First-principles data

Sr2Zn (C2/m) by r2SCAN => mean Bader basin volume V_Bader of Sr 34.1 Å^3, mean Bader basin volume V_Bader of Zn 51.5 Å^3
Na2SrV3O9 (P21/c) by r2SCAN+U => mean Bader basin volume V_Bader of Na 9.1 Å^3, mean Bader basin volume V_Bader of Sr 15.7 Å^3, mean Bader basin volume V_Bader of V 7.5 Å^3, mean Bader basin volume V_Bader of O 16.1 Å^3
trigonal BiNiTeO6 (No. 163) by r2SCAN+U => mean Bader basin volume V_Bader of Bi 17.0 Å^3, mean Bader basin volume V_Bader of Ni 7.9 Å^3, mean Bader basin volume V_Bader of Te 8.6 Å^3, mean Bader basin volume V_Bader of O 13.2 Å^3
LaIn2GaI6 (R3) by r2SCAN+rVV10 => mean Bader basin volume V_Bader of La 23.3 Å^3, mean Bader basin volume V_Bader of In 34.0 Å^3, mean Bader basin volume V_Bader of Ga 24.5 Å^3, mean Bader basin volume V_Bader of I 52.7 Å^3